SrPbHf₂O₆ (space group I-42m) by MACE-MPA-0 (machine-learned potential) → volume 14.1 Å3/atom